Computed values

Al1 As1 Ga1 Sb1 [P3m1]; LDA; cell volume per atom 25.3 A^3/atom